formula, system, theory, remark, result
C11b MoSi2(110) / about 5 Å of melt-quenched TiN / C11b MoSi2(110) junction, "the lowest in energy of 3 small samples, listed from the bottom up, close-packed rows parallel", DFT-r2SCAN, a learned potential made the glass; the film has reacted with the leads, areal net Bader charge density of the lower MoSi2 slab -1.5 e/nm²; net Bader charge of the TiN normalised by interface area 0.1 e/nm²; net Bader charge per area of the upper MoSi2 1.4 e/nm²
polar orthorhombic Hf0.5Zr0.5O2 (space group 29) with cation-site Ga at 6.25% and compensating O vacancies on 1.56% of the O sublattice, "(001) film at -3% biaxial strain, one quasi-random Hf15Zr15Ga2O63 cell", r2SCAN+rVV10, -, volumetric mass density 8.423 g/cc; effective polar vibrational mode frequency 314 cm⁻¹